## amorphous InGaZnO4 (cooled at 3 K/ps), O atom (bonded to 3 In; 3.37 Å from the defect) at interstitial H (charge +1; as a hydroxyl; nearest metals Ga at 2.5 Å, Ga at 2.6 Å, In at 2.6 Å, In at 2.7 Å and In at 2.7 Å)
LAK on r²SCAN geometries results
remark: such values missed their lab check; a learned potential made the glass
¹⁷O quadrupolar coupling constant C_Q: 3.63 MHz